Relaxed structures from a DFT study of O on S's site next to Ti on Mo's site in MoS2 (P63/mmc); 2H polytype, at the measured lattice

They can include metastable forms, forms that only their symmetry keeps from distorting, and reference structures, such as a clean host or a free molecule. Many lattices were held, and may come from another functional. Learned potentials proposed many of the starting structures, and made any amorphous part.

A supercell with the defect (23 Mo, 1 O, 47 S and 1 Ti atoms), relaxed in r2SCAN:
72
Lattice="0 10.9777 0 9.507 -5.4889 0 -3.169 0 -12.324" pbc="T T T"
S 6.282 -1.835 -10.788
S 4.7 0.848 -10.792
S -1.579 0.913 -10.808
S 1.599 0.899 -10.786
S -0.005 3.69 -10.814
S 3.161 3.681 -10.812
S 6.309 3.65 -10.809
S -1.608 6.4 -10.814
S 1.615 6.476 -10.791
S 4.73 6.454 -10.79
S 0.02 9.142 -10.786
O 3.165 -1.829 -10.239
Mo 3.161 1.849 -9.258
Mo 6.304 1.804 -9.267
Mo 0.004 1.853 -9.272
Mo -1.604 4.579 -9.266
Mo 1.585 4.607 -9.266
Mo 4.735 4.589 -9.265
Mo -0.023 7.31 -9.259
Mo -1.603 10.044 -9.271
Mo 6.343 -3.666 -9.25
Ti 1.668 -0.969 -9.25
Mo 4.696 -0.973 -9.203
Mo 3.185 7.388 -9.199
S 6.341 -1.828 -7.702
S -1.563 0.904 -7.721
S 1.579 0.921 -7.737
S 4.732 0.896 -7.707
S 6.316 3.649 -7.729
S -0.003 3.684 -7.725
S 3.158 3.684 -7.715
S -1.609 6.401 -7.715
S 1.587 6.426 -7.706
S 4.754 6.403 -7.697
S -0.009 9.148 -7.735
S 3.182 -1.841 -7.551
S 6.338 -3.658 -4.628
S 1.583 -0.91 -4.621
S 4.754 -0.91 -4.625
S 7.923 -0.911 -4.628
S 0.003 1.832 -4.626
S 3.168 1.833 -4.625
S 6.338 1.834 -4.627
S 1.584 4.578 -4.625
S 4.754 4.577 -4.625
S 7.924 4.576 -4.626
S -0.001 7.323 -4.625
S 3.168 7.319 -4.622
Mo 7.924 -4.569 -3.074
Mo 3.171 -1.825 -3.072
Mo 6.339 -1.825 -3.077
Mo 1.586 0.92 -3.068
Mo 4.755 0.92 -3.072
Mo 7.922 0.92 -3.072
Mo -0.001 3.664 -3.073
Mo 3.17 3.664 -3.071
Mo 6.339 3.664 -3.072
Mo 1.584 6.409 -3.069
Mo 4.755 6.409 -3.071
Mo 0 9.153 -3.07
S 6.339 -3.65 -1.521
S 1.586 -0.912 -1.516
S 4.758 -0.912 -1.519
S 7.919 -0.912 -1.521
S -0.001 1.836 -1.519
S 3.173 1.835 -1.518
S 6.337 1.834 -1.518
S 1.582 4.578 -1.519
S 4.754 4.58 -1.519
S 7.922 4.581 -1.519
S -0.003 7.323 -1.517
S 3.169 7.325 -1.517

A supercell with the defect (23 Mo, 1 O, 47 S and 1 Ti atoms), relaxed in HSE06:
72
Lattice="0 10.9777 0 9.507 -5.4889 0 -3.169 0 -12.324" pbc="T T T"
S 6.286 -1.836 -10.772
S 4.7 0.85 -10.778
S -1.576 0.912 -10.792
S 1.598 0.911 -10.77
S 6.305 3.649 -10.792
S -0.006 3.694 -10.798
S 3.161 3.685 -10.797
S -1.612 6.398 -10.799
S 1.613 6.475 -10.776
S 4.733 6.452 -10.775
S 0.008 9.136 -10.77
O 3.168 -1.831 -10.23
Mo 6.346 -3.667 -9.251
Ti 1.673 -0.973 -9.258
Mo 6.302 1.803 -9.267
Mo 0.004 1.859 -9.271
Mo 3.163 1.853 -9.259
Mo -1.604 4.581 -9.266
Mo 1.585 4.609 -9.266
Mo 4.734 4.59 -9.264
Mo -0.026 7.306 -9.26
Mo -1.608 10.042 -9.271
Mo 4.697 -0.974 -9.207
Mo 3.187 7.387 -9.203
S 1.58 0.924 -7.757
S -0.013 9.144 -7.755
S 6.34 -1.829 -7.72
S -1.561 0.903 -7.737
S 4.73 0.892 -7.724
S 6.312 3.647 -7.745
S -0.004 3.688 -7.74
S 3.157 3.685 -7.73
S -1.612 6.4 -7.73
S 1.588 6.429 -7.723
S 4.754 6.404 -7.714
S 3.187 -1.844 -7.569
S 6.339 -3.658 -4.611
S 1.583 -0.91 -4.605
S 4.754 -0.91 -4.608
S 7.923 -0.911 -4.611
S 0.004 1.832 -4.609
S 3.168 1.833 -4.608
S 6.338 1.834 -4.609
S 1.585 4.579 -4.607
S 4.754 4.577 -4.608
S 7.924 4.576 -4.609
S 0 7.323 -4.607
S 3.169 7.32 -4.605
Mo 7.924 -4.569 -3.072
Mo 3.171 -1.825 -3.071
Mo 6.339 -1.825 -3.075
Mo 1.587 0.92 -3.067
Mo 4.755 0.92 -3.071
Mo 7.922 0.919 -3.071
Mo 0 3.664 -3.072
Mo 3.17 3.664 -3.07
Mo 6.339 3.664 -3.071
Mo 1.584 6.409 -3.069
Mo 4.755 6.409 -3.07
Mo 0.001 9.153 -3.069
S 6.339 -3.651 -1.536
S 1.587 -0.912 -1.531
S 4.758 -0.911 -1.535
S 7.92 -0.912 -1.535
S -0.001 1.836 -1.534
S 3.173 1.835 -1.533
S 6.337 1.834 -1.533
S 1.583 4.578 -1.534
S 4.754 4.58 -1.534
S 7.923 4.581 -1.534
S -0.002 7.323 -1.532
S 3.17 7.325 -1.532

A supercell with the defect (23 Mo, 1 O, 47 S and 1 Ti atoms), relaxed in PBEsol:
72
Lattice="0 10.9777 0 9.507 -5.4889 0 -3.169 0 -12.324" pbc="T T T"
S 6.285 -1.837 -10.785
S 4.701 0.849 -10.788
S -1.58 0.911 -10.806
S 1.596 0.9 -10.784
S 6.309 3.647 -10.806
S -0.006 3.687 -10.811
S 3.159 3.679 -10.809
S -1.609 6.398 -10.811
S 4.73 6.447 -10.787
S 1.612 6.47 -10.787
S 0.016 9.14 -10.784
O 3.167 -1.834 -10.237
Mo 6.342 -3.669 -9.251
Ti 1.665 -0.97 -9.251
Mo 0.002 1.849 -9.273
Mo 3.159 1.847 -9.259
Mo 6.303 1.802 -9.268
Mo -1.604 4.576 -9.267
Mo 1.583 4.605 -9.267
Mo 4.735 4.585 -9.265
Mo -0.025 7.309 -9.26
Mo -1.604 10.043 -9.272
Mo 4.694 -0.976 -9.207
Mo 3.184 7.387 -9.203
S 6.338 -1.831 -7.707
S -1.565 0.902 -7.726
S 1.578 0.917 -7.741
S 4.73 0.892 -7.713
S 6.316 3.646 -7.733
S -0.004 3.681 -7.729
S 3.156 3.682 -7.719
S -1.61 6.399 -7.72
S 1.586 6.425 -7.712
S 4.752 6.401 -7.703
S -0.009 9.147 -7.739
S 3.182 -1.844 -7.554
S 6.339 -3.657 -4.624
S 1.583 -0.907 -4.618
S 4.754 -0.908 -4.623
S 7.925 -0.908 -4.624
S 0.005 1.834 -4.621
S 3.168 1.835 -4.62
S 6.339 1.837 -4.622
S 1.586 4.581 -4.619
S 4.755 4.579 -4.62
S 7.925 4.577 -4.621
S 0.001 7.326 -4.62
S 3.169 7.321 -4.619
Mo 7.925 -4.567 -3.072
Mo 3.172 -1.823 -3.072
Mo 6.34 -1.822 -3.077
Mo 1.588 0.922 -3.066
Mo 4.756 0.923 -3.072
Mo 7.923 0.923 -3.071
Mo 0.001 3.667 -3.072
Mo 3.171 3.667 -3.069
Mo 6.34 3.666 -3.069
Mo 1.585 6.412 -3.067
Mo 4.756 6.411 -3.071
Mo 0.002 9.156 -3.067
S 6.34 -3.649 -1.525
S 1.588 -0.91 -1.518
S 4.757 -0.908 -1.525
S 7.921 -0.908 -1.525
S 0 1.839 -1.521
S 3.174 1.837 -1.519
S 6.338 1.836 -1.52
S 1.583 4.581 -1.52
S 4.755 4.583 -1.52
S 7.923 4.584 -1.52
S -0.002 7.326 -1.519
S 3.171 7.329 -1.519

A supercell with the defect (23 Mo, 1 O, 47 S and 1 Ti atoms), relaxed in RPBE:
72
Lattice="0 10.9777 0 9.507 -5.4889 0 -3.169 0 -12.324" pbc="T T T"
S 6.286 -1.836 -10.803
S -1.579 0.912 -10.823
S 1.597 0.903 -10.802
S 4.702 0.851 -10.807
S 6.309 3.649 -10.822
S -0.005 3.688 -10.828
S 3.16 3.68 -10.826
S -1.609 6.399 -10.827
S 4.731 6.448 -10.806
S 1.612 6.471 -10.806
S 0.014 9.14 -10.802
O 3.168 -1.832 -10.269
Mo 6.343 -3.668 -9.252
Ti 1.662 -0.968 -9.256
Mo 3.161 1.849 -9.26
Mo 6.304 1.804 -9.268
Mo 0.003 1.851 -9.273
Mo -1.603 4.577 -9.267
Mo 1.583 4.605 -9.267
Mo 4.735 4.587 -9.265
Mo -0.024 7.308 -9.261
Mo -1.604 10.044 -9.272
Mo 4.698 -0.972 -9.21
Mo 3.184 7.383 -9.206
S 6.339 -1.83 -7.692
S -1.565 0.903 -7.709
S 1.578 0.92 -7.726
S 4.731 0.895 -7.697
S 6.316 3.647 -7.716
S -0.004 3.682 -7.712
S 3.157 3.682 -7.702
S -1.61 6.4 -7.703
S 1.586 6.425 -7.696
S 4.754 6.402 -7.687
S -0.01 9.146 -7.724
S 3.182 -1.843 -7.55
S 6.339 -3.656 -4.638
S 1.584 -0.909 -4.632
S 4.755 -0.91 -4.635
S 7.923 -0.91 -4.638
S 0.004 1.833 -4.636
S 3.168 1.834 -4.636
S 6.338 1.835 -4.637
S 1.585 4.58 -4.635
S 4.755 4.579 -4.636
S 7.924 4.577 -4.637
S 0 7.324 -4.635
S 3.169 7.321 -4.632
Mo 7.924 -4.567 -3.071
Mo 3.172 -1.823 -3.069
Mo 6.34 -1.824 -3.073
Mo 1.587 0.921 -3.066
Mo 4.756 0.921 -3.069
Mo 7.922 0.921 -3.069
Mo -0.001 3.666 -3.07
Mo 3.171 3.666 -3.069
Mo 6.339 3.665 -3.069
Mo 1.585 6.41 -3.067
Mo 4.756 6.411 -3.068
Mo 0.001 9.154 -3.068
S 6.34 -3.649 -1.503
S 1.587 -0.911 -1.501
S 4.758 -0.91 -1.502
S 7.919 -0.911 -1.503
S -0.001 1.837 -1.504
S 3.173 1.836 -1.503
S 6.337 1.835 -1.503
S 1.583 4.579 -1.504
S 4.754 4.581 -1.504
S 7.923 4.582 -1.504
S -0.002 7.324 -1.502
S 3.17 7.326 -1.502
